Relaxed structures from a DFT study of an O vacancy near the interface of orthorhombic HfO2(100) on amorphous SiO2

They can include metastable forms and reference structures, such as a clean host or a free molecule. Learned potentials proposed many of the starting structures, and made any amorphous part.

A reaction's end (H2Hf50O174Si37), relaxed in r2SCAN:
263
Lattice="11.2608 0 0 0.0512 11.2991 0 0 0 25.829" pbc="T T T"
O 11.143 10.222 0.009
O 6.693 1.074 0.124
O 2.898 6.001 0.128
O 4.955 7.636 0.22
O 9.261 1.882 0.266
O 0.378 6.756 0.265
O 7.258 8.849 0.272
O 2.435 10.89 0.349
O 4.873 4.143 0.39
Hf 9.082 4.095 0.925
Hf 2.39 1.825 0.956
Hf 1.111 4.967 0.98
Hf 3.538 9.261 1.036
Hf 11.243 8.559 1.143
Hf 6.79 10.69 1.246
Hf 5.87 2.782 1.326
Hf 4.614 5.858 1.286
Hf 10.41 0.602 1.427
Hf 8.206 7.352 1.355
O 8.74 10.699 1.741
O 4.215 1.594 1.784
O 10.867 3.671 1.834
O 6.564 6.168 1.84
O 1.845 8.404 1.851
O 0.927 1.072 2.449
O 7.654 3.307 2.394
O 5.3 10.035 2.378
O 2.004 3.361 2.454
O 8.86 5.566 2.546
O 9.88 7.889 2.505
O 3.154 5.543 2.611
O 4.14 7.853 2.625
O 10.984 10.17 2.65
O 6.448 1.001 2.711
O 0.694 6.106 2.923
O 5.265 4.014 3
O 7.473 8.593 2.98
O 2.997 10.669 3.014
O 9.746 1.608 3.104
Hf 4.573 0.498 3.591
Hf 0.242 2.825 3.608
Hf 7.024 5.087 3.615
Hf 2.402 7.291 3.591
Hf 9.218 9.645 3.682
Hf 5.624 8.543 3.939
Hf 7.899 1.795 4.003
Hf 3.4 4.046 3.997
Hf 10.245 6.268 3.996
Hf 1.24 10.822 3.964
O 3.47 1.951 4.458
O 10.278 4.209 4.508
O 5.777 6.478 4.452
O 1.224 8.729 4.478
O 8.042 11.034 4.51
O 0.482 1.271 5.016
O 7.244 3.545 5.029
O 9.509 8.059 5.018
O 5.024 10.301 5.001
O 2.715 5.792 5.084
O 1.648 3.524 5.213
O 8.408 5.795 5.182
O 3.901 8.039 5.224
O 10.648 10.325 5.236
O 6.129 1.282 5.3
O 9.097 2.006 5.748
O 4.627 4.234 5.712
O 0.146 6.493 5.714
O 6.892 8.773 5.673
O 2.427 11.029 5.713
Hf 0.046 8.587 6.242
Hf 2.267 1.781 6.263
Hf 9.038 4.06 6.27
Hf 4.526 6.311 6.251
Hf 6.795 10.839 6.259
Hf 10.296 0.615 6.592
Hf 5.803 2.854 6.644
Hf 1.329 5.1 6.641
Hf 8.057 7.384 6.569
Hf 3.611 9.624 6.592
O 6.366 6.188 7.092
O 1.883 8.496 7.112
O 8.61 10.771 7.146
O 4.078 1.718 7.177
O 10.864 3.939 7.154
O 0.803 1.119 7.589
O 9.833 7.917 7.609
O 5.363 10.189 7.631
O 7.575 3.412 7.691
O 3.114 5.628 7.665
O 8.718 5.647 7.805
O 4.234 7.927 7.832
O 10.97 10.158 7.794
O 6.462 1.14 7.945
O 1.95 3.364 7.916
O 0.732 6.221 8.336
O 7.465 8.506 8.322
O 9.703 1.72 8.414
O 5.2 3.919 8.417
O 3.033 10.754 8.366
Hf 4.683 0.627 8.938
Hf 0.146 2.86 8.927
Hf 6.885 5.185 8.885
Hf 2.467 7.385 8.855
Hf 9.153 9.693 8.85
Hf 1.184 10.778 9.135
Hf 10.135 6.387 9.156
Hf 7.862 1.903 9.325
Hf 3.379 4.007 9.337
Hf 5.646 8.655 9.271
O 1.175 8.717 9.636
O 5.633 6.555 9.671
O 10.238 4.316 9.807
O 8.177 11.194 9.919
O 3.461 1.93 9.971
O 0.564 1.208 10.113
O 2.678 5.799 10.237
O 9.524 8.126 10.203
O 5.096 10.417 10.228
O 10.621 10.33 10.327
O 7.229 3.689 10.385
O 8.336 5.943 10.36
O 3.83 8.153 10.515
O 6.112 1.44 10.605
O 1.55 3.516 10.614
O 6.927 8.903 10.947
O 4.59 4.271 11.044
O 11.214 6.525 11.003
O 9.069 2.186 11.129
O 2.203 10.805 11.106
Hf 4.4 6.365 11.428
Hf 0.088 8.624 11.408
Hf 2.109 1.552 11.506
Hf 8.969 4.249 11.461
Hf 6.67 10.914 11.64
Hf 9.932 0.409 11.653
Hf 1.18 5.24 11.847
Hf 8.168 7.524 11.812
Hf 5.854 3.03 12.1
O 6.322 6.314 12.139
O 1.775 8.191 12.277
Hf 3.294 9.46 12.275
O 10.755 3.968 12.515
O 8.41 11.03 12.546
O 0.229 1.475 12.644
O 2.957 5.785 12.82
O 3.426 0.999 12.926
O 8.732 5.78 12.941
O 9.826 8.161 12.857
O 10.95 10.28 12.894
O 5.123 10.335 13.043
O 6.038 1.247 13.12
O 7.435 3.77 13.207
O 4.569 7.693 13.159
O 1.826 3.279 13.263
Si 0.209 2.867 13.451
O 7.242 8.227 13.525
O 4.487 3.415 13.565
Si 6.056 7.179 13.556
Si 4.732 0.486 13.752
O 0.747 5.843 13.765
Si 10.275 9.268 13.981
Si 7.799 5.121 14.118
O 2.667 9.845 14.146
Si 2.226 6.116 14.314
Si 3.11 3.498 14.365
O 6.462 5.964 14.603
O 0.265 8.706 14.821
O 10.886 2.716 14.912
O 9.148 9.651 15.079
O 2.833 4.871 15.169
O 2.488 7.434 15.191
Si 1.837 8.928 15.168
O 4.67 0.618 15.384
O 2.778 2.306 15.417
O 8.728 4.971 15.431
O 0.332 0.434 16.031
Si 3.997 1.777 16.332
Si 11.087 1.938 16.329
O 9.37 7.399 16.424
O 4.956 3.099 16.457
Si 9.441 5.803 16.639
Si 9.135 9.003 16.58
O 1.751 9.594 16.667
O 10.959 5.281 16.875
O 9.68 1.823 17.083
Si 0.523 10.539 17.143
O 0.782 2.878 17.234
O 7.389 2.857 17.229
O 7.713 9.233 17.361
O 10.381 9.717 17.365
Si 5.969 3.483 17.648
O 3.559 1.395 17.857
Si 0.254 4.215 17.986
O 6.111 5.057 17.998
O 8.689 5.429 18.026
Si 8.449 2.01 18.091
O 0.794 0.057 18.509
O 7.907 0.558 18.567
Si 7.334 5.738 18.834
Si 7.076 8.886 18.833
H 10.462 3.88 18.912
O 1.433 4.785 18.917
O 5.47 2.724 18.98
O 7.186 7.302 19.004
O 5.513 9.184 19.235
Si 4.143 1.872 19.32
O 8.763 2.673 19.529
H 8.846 3.616 19.683
O 1.694 7.198 19.715
O 7.971 9.659 19.943
Si 0.314 11.047 20.004
Si 8.435 11.206 19.981
O 9.965 0.022 20.133
O 4.584 0.573 20.147
Si 1.574 5.681 20.238
O 0.598 9.492 20.217
O 7.505 5.09 20.305
O 3.243 2.745 20.382
Si 1.704 8.463 20.714
Si 4.812 8.976 20.703
O 3.193 9.093 20.66
O 2.925 5.272 20.997
O 1.008 0.641 21.11
O 7.756 0.669 21.242
O 5.222 4.188 21.212
O 5.251 7.554 21.349
O 0.406 5.63 21.397
Si 3.67 3.928 21.451
Si 6.705 4.595 21.625
Si 4.7 0.306 21.747
O 5.31 10.094 21.78
O 7.473 3.277 22.148
O 1.161 8.002 22.174
O 3.262 0.432 22.417
Si 7.248 1.69 22.354
O 5.665 1.363 22.505
Si 1.696 0.741 22.554
O 6.574 5.776 22.73
Si 0.548 6.59 22.725
Si 5.532 7.018 22.854
O 3.442 3.694 23.043
O 1.43 2.208 23.18
O 10.429 6.634 23.573
O 4.16 6.652 23.612
O 1.184 10.938 23.617
O 8.063 1.376 23.727
O 6.245 8.182 23.745
O 1.685 6.127 23.767
Si 2.575 2.88 24.15
Si 2.862 6.909 24.59
O 3.35 1.743 24.974
O 2.683 8.442 25.084
Si 7.894 1.905 25.22
Si 10.185 6.388 25.187
Si 5.891 8.664 25.225
Si 1.124 11.073 25.211
O 1.917 3.577 25.521
O 10.667 4.753 25.503
O 7.415 3.409 25.577
O 5.205 10.088 25.586
O 0.582 1.237 25.758
O 8.622 5.856 25.753
O 9.666 7.938 25.758

A reaction's end (H2Hf50O174Si37), relaxed in HSE06:
263
Lattice="11.2608 0 0 0.0512 11.2991 0 0 0 25.829" pbc="T T T"
O 9.647 7.999 0.03
O 11.175 10.237 0.041
O 2.876 6.031 0.112
O 6.7 1.12 0.172
O 4.938 7.661 0.207
O 9.266 1.928 0.27
O 0.36 6.804 0.305
O 7.244 8.864 0.276
O 4.857 4.164 0.418
O 2.458 10.946 0.378
Hf 2.399 1.86 0.927
Hf 9.079 4.135 0.931
Hf 1.1 4.991 0.951
Hf 3.558 9.318 1.075
Hf 11.258 8.594 1.2
Hf 6.807 10.713 1.245
Hf 4.614 5.896 1.27
Hf 10.417 0.634 1.418
Hf 5.88 2.817 1.351
Hf 8.196 7.398 1.41
O 8.755 10.734 1.746
O 4.218 1.627 1.773
O 10.87 3.719 1.831
O 6.548 6.208 1.872
O 1.866 8.454 1.885
O 0.943 1.114 2.428
O 7.672 3.347 2.412
O 2.016 3.413 2.415
O 5.316 10.076 2.382
O 3.193 5.588 2.625
O 8.856 5.612 2.569
O 4.159 7.896 2.634
O 9.89 7.926 2.561
O 6.458 1.038 2.724
O 10.993 10.218 2.667
O 0.718 6.149 2.928
O 5.291 4.029 3.025
O 7.485 8.659 2.989
O 3.021 10.704 3.011
O 9.77 1.647 3.097
Hf 4.591 0.534 3.588
Hf 0.262 2.86 3.592
Hf 7.034 5.118 3.632
Hf 2.422 7.321 3.599
Hf 9.242 9.682 3.706
Hf 7.922 1.832 4.007
Hf 3.422 4.082 3.995
Hf 10.268 6.3 4.008
Hf 5.638 8.579 3.951
Hf 1.264 10.859 3.964
O 3.493 1.993 4.448
O 10.31 4.245 4.51
O 5.811 6.525 4.474
O 1.255 8.774 4.491
O 8.078 11.083 4.521
O 0.518 1.307 5
O 7.279 3.581 5.042
O 9.537 8.099 5.045
O 5.056 10.341 5
O 2.75 5.827 5.092
O 1.676 3.561 5.198
O 8.443 5.829 5.194
O 3.932 8.075 5.231
O 10.683 10.361 5.241
O 6.165 1.32 5.301
O 9.136 2.048 5.742
O 4.658 4.274 5.706
O 0.183 6.536 5.711
O 6.928 8.816 5.671
O 2.467 11.072 5.7
Hf 0.078 8.621 6.247
Hf 2.3 1.817 6.251
Hf 9.075 4.093 6.272
Hf 4.561 6.343 6.254
Hf 6.832 10.876 6.258
Hf 10.326 0.652 6.59
Hf 5.838 2.893 6.641
Hf 1.363 5.135 6.637
Hf 8.089 7.422 6.577
Hf 3.642 9.664 6.59
O 6.402 6.229 7.099
O 1.918 8.55 7.12
O 4.117 1.762 7.169
O 10.902 3.987 7.155
O 8.647 10.812 7.155
O 0.834 1.158 7.565
O 9.87 7.952 7.621
O 5.397 10.228 7.621
O 7.614 3.451 7.693
O 3.148 5.667 7.665
O 8.749 5.689 7.812
O 4.269 7.968 7.829
O 11.003 10.197 7.793
O 6.508 1.179 7.933
O 1.99 3.401 7.898
O 0.774 6.263 8.327
O 7.507 8.555 8.315
O 9.749 1.762 8.407
O 5.246 3.965 8.405
O 3.076 10.802 8.352
Hf 2.505 7.424 8.849
Hf 4.734 0.661 8.919
Hf 0.192 2.893 8.917
Hf 6.928 5.217 8.883
Hf 9.2 9.72 8.851
Hf 1.23 10.801 9.124
Hf 10.178 6.413 9.16
Hf 7.91 1.938 9.319
Hf 3.42 4.044 9.321
Hf 5.687 8.691 9.265
O 1.217 8.752 9.637
O 5.686 6.599 9.665
O 10.281 4.348 9.806
O 8.252 11.239 9.934
O 3.532 1.974 9.961
O 0.651 1.24 10.072
O 2.732 5.839 10.226
O 9.569 8.156 10.206
O 5.165 10.457 10.206
O 10.676 10.364 10.328
O 7.286 3.722 10.379
O 8.391 5.968 10.377
O 3.878 8.194 10.506
O 6.169 1.473 10.573
O 1.61 3.554 10.586
O 6.983 8.938 10.935
O 4.641 4.316 11.022
O 11.274 6.562 10.988
O 9.116 2.221 11.13
O 2.269 10.83 11.097
Hf 4.451 6.408 11.406
Hf 0.127 8.655 11.405
Hf 2.184 1.565 11.475
Hf 9.019 4.279 11.475
Hf 9.953 0.429 11.649
Hf 6.718 10.945 11.623
Hf 1.248 5.281 11.822
Hf 8.208 7.55 11.815
Hf 5.902 3.062 12.06
O 6.365 6.362 12.129
O 1.813 8.229 12.278
Hf 3.332 9.485 12.307
O 10.838 4.001 12.476
O 0.304 1.5 12.572
O 8.444 11.062 12.552
O 3.018 5.825 12.799
O 9.88 8.166 12.847
O 3.476 1.02 12.929
O 10.96 10.301 12.903
O 8.762 5.799 12.977
O 5.173 10.373 13.032
O 6.092 1.278 13.069
O 4.607 7.744 13.133
O 1.934 3.292 13.217
O 7.456 3.806 13.183
Si 0.322 2.892 13.367
O 4.567 3.438 13.55
Si 6.086 7.225 13.541
O 7.277 8.259 13.516
Si 4.8 0.529 13.731
O 0.818 5.847 13.746
Si 10.313 9.263 13.983
Si 7.783 5.147 14.12
O 2.715 9.858 14.181
Si 3.195 3.53 14.346
Si 2.29 6.136 14.293
O 6.448 6.004 14.581
O 11.083 2.712 14.835
O 0.313 8.718 14.815
O 2.919 4.904 15.136
O 9.162 9.567 15.075
O 2.538 7.444 15.184
Si 1.879 8.931 15.187
O 4.793 0.682 15.356
O 2.917 2.384 15.455
O 8.614 4.958 15.49
O 0.367 0.277 15.92
Si 11.053 1.761 16.134
Si 4.157 1.837 16.329
O 9.429 7.312 16.43
O 9.481 1.606 16.473
O 5.153 3.118 16.536
Si 9.144 8.906 16.565
Si 9.359 5.732 16.717
O 1.766 9.537 16.712
O 10.76 4.971 16.997
Si 0.5 10.465 17.122
O 0.539 2.605 17.3
O 7.71 9.114 17.34
O 10.374 9.629 17.346
O 7.563 3.061 17.455
O 3.706 1.381 17.823
Si 8.917 2.296 17.837
Si 6.083 3.552 17.787
Si 10.826 3.695 18.035
O 6.115 5.136 18.168
O 8.661 5.493 18.158
O 0.608 0.071 18.467
O 8.545 1.054 18.792
Si 7.032 8.88 18.817
Si 7.349 5.79 19.033
O 5.567 2.712 19.065
O 5.415 8.893 19.104
Si 4.259 1.8 19.303
O 7.397 7.376 19.262
O 0.218 4.15 19.438
O 1.004 6.713 19.597
O 0.921 9.336 19.82
O 7.621 10.045 19.762
Si 8.533 0.015 20.009
Si 0.34 10.813 19.952
O 4.685 0.461 20.069
O 3.295 2.598 20.343
Si 0.907 5.275 20.336
O 3.134 8.135 20.294
O 10.045 10.731 20.284
Si 1.537 8.009 20.417
O 7.423 5.045 20.464
Si 4.668 8.551 20.52
O 2.406 4.936 20.784
O 0.958 0.407 21.106
O 4.941 4.487 21.118
O 8.073 0.848 21.282
Si 3.477 3.887 21.337
O 5.389 7.348 21.325
Si 4.625 0.047 21.634
O 4.779 9.752 21.594
Si 6.453 4.563 21.671
O 0.066 5.451 21.719
O 0.932 7.902 21.923
O 6.922 3.115 22.165
O 3.246 0.467 22.314
Si 7.191 1.554 22.392
H 10.124 4.03 22.396
Si 1.675 0.641 22.519
O 5.786 0.763 22.478
O 9.841 3.21 22.81
Si 0.397 6.638 22.789
O 3.305 3.676 22.944
O 6.438 5.637 22.892
Si 5.51 6.969 22.894
H 10.671 2.786 23.048
O 1.354 2.12 23.119
O 4.077 6.746 23.589
O 1.244 10.874 23.646
O 10.328 6.806 23.674
O 6.227 8.169 23.741
O 7.988 1.358 23.782
O 1.608 6.302 23.779
Si 2.487 2.857 24.084
Si 2.822 6.997 24.614
O 3.3 1.759 24.914
O 2.662 8.514 25.137
Si 7.887 1.95 25.242
Si 5.887 8.681 25.219
Si 1.154 11.074 25.23
Si 10.147 6.464 25.262
O 1.856 3.594 25.444
O 10.648 4.828 25.517
O 7.407 3.447 25.611
O 5.215 10.109 25.589
O 0.586 1.243 25.734
O 8.603 5.913 25.803

A reaction's end (H2Hf50O174Si37), relaxed in HSE06:
263
Lattice="11.2608 0 0 0.0512 11.2991 0 0 0 25.829" pbc="T T T"
O 11.169 10.205 0.013
O 6.723 1.056 0.129
O 2.911 5.988 0.128
O 4.971 7.627 0.221
O 9.282 1.873 0.257
O 0.392 6.748 0.261
O 7.273 8.841 0.258
O 4.905 4.143 0.388
O 2.453 10.886 0.351
Hf 9.096 4.087 0.923
Hf 2.397 1.812 0.956
Hf 1.123 4.963 0.989
Hf 3.553 9.251 1.041
Hf 11.255 8.543 1.147
Hf 5.886 2.775 1.323
Hf 4.627 5.848 1.288
Hf 8.214 7.342 1.349
Hf 6.804 10.67 1.254
Hf 10.422 0.587 1.423
O 8.754 10.696 1.743
O 4.225 1.603 1.786
O 10.876 3.683 1.844
O 6.573 6.172 1.849
O 1.857 8.408 1.86
O 0.929 1.068 2.448
O 7.66 3.306 2.392
O 5.302 10.033 2.383
O 2.007 3.352 2.457
O 8.862 5.566 2.546
O 9.88 7.886 2.504
O 3.153 5.537 2.605
O 4.148 7.845 2.626
O 10.992 10.162 2.65
O 6.455 0.996 2.709
O 0.7 6.12 2.919
O 5.273 4.025 2.989
O 7.477 8.613 2.96
O 3.005 10.68 3.015
O 9.756 1.608 3.094
Hf 4.579 0.493 3.588
Hf 0.245 2.816 3.607
Hf 7.031 5.082 3.615
Hf 2.409 7.284 3.591
Hf 9.226 9.638 3.68
Hf 5.633 8.538 3.94
Hf 7.909 1.787 4.002
Hf 3.408 4.04 3.994
Hf 10.25 6.262 3.997
Hf 1.248 10.815 3.966
O 3.49 1.954 4.464
O 10.294 4.212 4.513
O 5.796 6.482 4.457
O 1.242 8.731 4.484
O 8.06 11.035 4.513
O 0.497 1.264 5.015
O 7.26 3.54 5.025
O 9.522 8.053 5.016
O 5.038 10.298 5.001
O 2.731 5.786 5.079
O 1.661 3.518 5.21
O 8.422 5.79 5.182
O 3.918 8.035 5.225
O 10.661 10.319 5.235
O 6.151 1.278 5.302
O 9.117 2.008 5.738
O 4.644 4.237 5.703
O 0.163 6.497 5.705
O 6.912 8.776 5.661
O 2.443 11.032 5.707
Hf 4.535 6.304 6.249
Hf 0.055 8.58 6.24
Hf 2.275 1.775 6.259
Hf 9.046 4.053 6.268
Hf 6.805 10.831 6.256
Hf 10.302 0.609 6.592
Hf 5.809 2.849 6.644
Hf 1.336 5.096 6.637
Hf 8.065 7.379 6.57
Hf 3.617 9.62 6.592
O 6.375 6.196 7.096
O 1.891 8.504 7.115
O 4.086 1.726 7.181
O 10.872 3.948 7.158
O 8.618 10.778 7.152
O 0.806 1.122 7.586
O 9.838 7.917 7.608
O 5.367 10.19 7.627
O 7.578 3.413 7.688
O 3.116 5.632 7.658
O 8.721 5.648 7.804
O 4.238 7.929 7.833
O 10.974 10.159 7.793
O 6.463 1.143 7.949
O 1.955 3.367 7.912
O 0.74 6.226 8.326
O 7.474 8.514 8.312
O 9.709 1.729 8.403
O 5.208 3.928 8.409
O 3.039 10.76 8.357
Hf 4.685 0.623 8.935
Hf 0.152 2.856 8.92
Hf 6.891 5.181 8.882
Hf 2.471 7.381 8.851
Hf 9.163 9.687 8.85
Hf 1.191 10.772 9.136
Hf 10.144 6.378 9.155
Hf 7.869 1.897 9.325
Hf 3.387 4 9.333
Hf 5.655 8.654 9.268
O 1.184 8.718 9.636
O 5.649 6.56 9.672
O 10.253 4.316 9.812
O 8.204 11.199 9.929
O 3.472 1.931 9.973
O 0.572 1.205 10.108
O 2.693 5.794 10.23
O 9.534 8.118 10.2
O 5.113 10.417 10.223
O 10.632 10.323 10.328
O 7.241 3.685 10.381
O 8.35 5.935 10.359
O 3.843 8.15 10.51
O 6.127 1.438 10.607
O 1.562 3.512 10.605
O 6.944 8.909 10.937
O 4.604 4.273 11.037
O 11.232 6.523 10.994
O 9.079 2.186 11.12
O 2.215 10.808 11.097
Hf 4.409 6.364 11.42
Hf 0.09 8.617 11.406
Hf 2.107 1.552 11.501
Hf 8.976 4.243 11.461
Hf 6.672 10.914 11.644
Hf 9.927 0.404 11.651
Hf 1.187 5.23 11.843
Hf 8.17 7.518 11.805
Hf 5.856 3.029 12.097
O 6.33 6.313 12.136
O 1.781 8.199 12.269
Hf 3.299 9.459 12.269
O 10.759 3.961 12.522
O 0.226 1.475 12.643
O 8.405 11.048 12.553
O 2.961 5.785 12.809
O 3.419 0.997 12.922
O 8.736 5.776 12.938
O 9.827 8.155 12.85
O 10.933 10.274 12.894
O 5.119 10.347 13.042
O 6.031 1.251 13.117
O 4.579 7.688 13.149
O 1.825 3.281 13.248
O 7.436 3.775 13.201
Si 0.215 2.862 13.456
Si 6.064 7.178 13.549
O 7.244 8.226 13.512
O 4.476 3.401 13.554
Si 4.723 0.497 13.75
O 0.758 5.84 13.753
Si 10.274 9.254 13.981
Si 7.803 5.124 14.113
O 2.676 9.84 14.137
Si 2.234 6.114 14.299
Si 3.104 3.494 14.357
O 6.469 5.968 14.597
O 0.274 8.701 14.806
O 10.922 2.717 14.927
O 9.155 9.612 15.093
O 2.835 4.87 15.152
O 2.494 7.43 15.177
Si 1.843 8.922 15.152
O 4.657 0.649 15.378
O 2.732 2.301 15.398
O 8.729 4.976 15.43
O 0.3 0.435 16.07
Si 3.953 1.792 16.321
Si 11.047 1.937 16.35
O 4.844 3.158 16.443
O 9.413 7.37 16.446
Si 9.159 8.969 16.595
O 1.758 9.592 16.645
Si 9.427 5.775 16.663
O 9.599 1.835 17.022
O 10.904 5.199 16.975
O 7.269 2.821 17.09
Si 0.534 10.523 17.148
O 0.718 2.833 17.319
O 7.739 9.189 17.383
O 10.402 9.69 17.371
Si 5.908 3.514 17.593
O 3.546 1.397 17.848
Si 8.343 2.031 17.999
O 6.085 5.078 17.968
O 8.642 5.434 18.03
Si 0.255 4.175 18.088
O 7.838 0.573 18.521
O 0.898 11.298 18.524
Si 7.294 5.733 18.841
Si 7.072 8.878 18.849
O 5.442 2.765 18.942
O 1.49 4.844 18.866
O 7.175 7.298 19.059
H 8.531 2.779 19.228
O 5.504 9.178 19.229
Si 4.135 1.894 19.299
O 10.507 3.717 19.259
H 9.89 4.336 19.647
O 1.695 7.227 19.717
O 7.945 9.702 19.945
Si 8.418 11.245 19.923
O 9.952 0.079 20.014
Si 0.296 11.047 19.997
O 4.608 0.611 20.13
Si 1.604 5.702 20.216
O 7.463 5.055 20.291
O 0.532 9.492 20.27
O 3.226 2.756 20.36
O 3.162 9.13 20.639
Si 1.68 8.484 20.721
Si 4.779 8.991 20.688
O 2.955 5.284 20.971
O 0.958 0.629 21.13
O 7.819 0.791 21.172
O 5.217 4.131 21.258
Si 3.652 3.922 21.444
O 0.441 5.642 21.384
O 5.202 7.575 21.352
Si 6.692 4.591 21.629
Si 4.696 0.327 21.726
O 5.282 10.109 21.757
O 7.485 3.295 22.172
O 1.172 8.005 22.183
O 3.254 0.484 22.377
Si 7.266 1.707 22.351
O 5.697 1.34 22.494
Si 1.682 0.74 22.553
O 6.561 5.798 22.699
Si 0.567 6.588 22.722
Si 5.518 7.034 22.845
O 3.381 3.687 23.026
O 1.391 2.191 23.197
O 10.447 6.616 23.571
O 4.168 6.65 23.624
O 1.219 10.921 23.623
O 8.074 1.366 23.72
O 6.235 8.195 23.734
O 1.699 6.134 23.768
Si 2.543 2.87 24.149
Si 2.873 6.904 24.6
O 3.335 1.741 24.964
O 2.7 8.433 25.098
Si 7.913 1.889 25.218
Si 10.202 6.377 25.187
Si 5.9 8.658 25.223
Si 1.146 11.058 25.214
O 1.91 3.564 25.529
O 10.678 4.75 25.511
O 7.434 3.389 25.577
O 5.219 10.077 25.601
O 0.593 1.215 25.76
O 8.638 5.848 25.755
O 9.682 7.922 25.759
